First-principles data

Task: estimate the r2SCAN meta-GGA result for Y$_{2}$S$_{6}$O$_{21}$ [P$\bar{1}$].
Answer: average Bader volume of Y 12.2 Å^3, average Bader volume of S 3.6 Å^3 and average Bader volume of O 15.3 Å^3

Task: estimate the r2SCAN meta-GGA result for In$_{2}$Pd$_{4}$LaBa [P$\bar{6}$m2].
Answer: average Bader volume of Ba 28.8 Å^3, average Bader volume of La 22.0 Å^3, average Bader volume of Pd 23.8 Å^3 and average Bader volume of In 22.9 Å^3

Task: estimate the r2SCAN meta-GGA result for GaMg$_{2}$LaGe [I4mm].
Answer: average Bader volume of La 25.2 Å^3, average Bader volume of Mg 7.4 Å^3, average Bader volume of Ga 36.2 Å^3 and average Bader volume of Ge 36.7 Å^3

Q: What does r2SCAN meta-GGA give for FeHfB$_{4}$ [Cmmm]?
A: The average Bader volume of Hf is 11.2 Å^3, the average Bader volume of Fe is 9.1 Å^3 and the average Bader volume of B is 7.9 Å^3.

Task: estimate the r²SCAN+U+rVV10 result for CsBiVCl6 [P312].
Answer: average Bader volume of Cs 38.9 Å^3, average Bader volume of Bi 20.4 Å^3, average Bader volume of V 11.5 Å^3 and average Bader volume of Cl 33.1 Å^3

Task: estimate the r2SCAN meta-GGA result for Cu$_{5}$O$_{12}$P$_{2}$ [P$\bar{1}$].
Answer: average Bader volume of Cu 9.2 Å^3, average Bader volume of P 2.8 Å^3 and average Bader volume of O 12.9 Å^3

Task: estimate the r²SCAN+rVV10 result for C20H14F2N2 [P21/c].
Answer: average Bader volume of C 10.2 Å^3, average Bader volume of H 6.8 Å^3, average Bader volume of N 15.5 Å^3 and average Bader volume of F 15.6 Å^3

Q: What does r2SCAN meta-GGA give for CuNi$_{3}$Sr$_{2}$Ge$_{4}$ [P$\bar{4}$m2]?
A: The average Bader volume of Sr is 17.2 Å^3, the average Bader volume of Ni is 15.6 Å^3, the average Bader volume of Cu is 15.0 Å^3 and the average Bader volume of Ge is 19.6 Å^3.

Task: estimate the r2SCAN meta-GGA result for In$_{4}$Sr [C2/m].
Answer: average Bader volume of Sr 21.4 Å^3 and average Bader volume of In 30.3 Å^3

Task: estimate the r2SCAN meta-GGA result for Pd$_{14}$MgSc [P4/mmm].
Answer: average Bader volume of Sc 9.6 Å^3, average Bader volume of Mg 5.3 Å^3 and average Bader volume of Pd 16.3 Å^3

Q: What does r²SCAN+rVV10 give for C$_{16}$H$_{14}$F$_{6}$N$_{4}$O$_{6}$S$_{2}$Te$_{2}$ [P$\bar{1}$]?
A: The average Bader volume of C is 8.9 Å^3, the average Bader volume of H is 5.8 Å^3, the average Bader volume of O is 17.7 Å^3, the average Bader volume of N is 13.4 Å^3, the average Bader volume of Te is 29.0 Å^3 and the average Bader volume of S is 4.8 Å^3.

Q: What does r2SCAN meta-GGA give for LiTlTc2O8 [C2/m]?
A: The average Bader volume of Li is 3.1 Å^3, the average Bader volume of Tl is 29.2 Å^3, the average Bader volume of Tc is 11.2 Å^3 and the average Bader volume of O is 17.5 Å^3.

Q: What does r²SCAN+rVV10 give for TmKCl$_{4}$ [C2/c]?
A: The average Bader volume of K is 22.4 Å^3, the average Bader volume of Tm is 13.8 Å^3 and the average Bader volume of Cl is 34.9 Å^3.

Q: What does r2SCAN meta-GGA give for HfSc$_{2}$Ba$_{3}$O$_{9}$ [P$\bar{3}$m1]?
A: The average Bader volume of Ba is 22.5 Å^3, the average Bader volume of Sc is 8.1 Å^3, the average Bader volume of Hf is 9.7 Å^3 and the average Bader volume of O is 14.0 Å^3.

Q: What does r2SCAN meta-GGA give for pašavaite (Pb$_{2}$Pd$_{3}$Te$_{2}$)?
A: The average Bader volume of Pd is 19.1 Å^3, the average Bader volume of Pb is 25.8 Å^3 and the average Bader volume of Te is 31.2 Å^3.

Q: What does r2SCAN meta-GGA give for Pt$_{2}$Rh$_{3}$Ca$_{8}$ [Cmmm]?
A: The average Bader volume of Ca is 15.5 Å^3, the average Bader volume of Rh is 37.3 Å^3 and the average Bader volume of Pt is 45.6 Å^3.